Si dangling bond (backed by three O) with B in place of the Si near the interface of SiO2 on Si(001), d_int = 3.1 Å (in a-SiO₂, from interface #1)
functional: HSE06
remark: one site in one model; not checked against measurements
passivation reaction energy (negative if exothermic) exchanging atoms with α-rhombohedral B and Si (Fermi level at mid-gap of Si): -1.31 eV

Si dangling bond (backed by two Ge and one Si) with B in place of the Si near the interface of HfO2/SiO2 on Si0.75Ge0.25(001) strained to Si, lower Si₀.₇₅Ge₀.₂₅ (001) face against SiO₂, interface 4, 0.6 Å into Si₀.₇₅Ge₀.₂₅
functional: r2SCAN
remark: one site in one model; not checked against measurements
passivation reaction energy (negative if exothermic) exchanging atoms with α-rhombohedral B and Si (Fermi level at mid-gap of Si0.75Ge0.25): 0.68 eV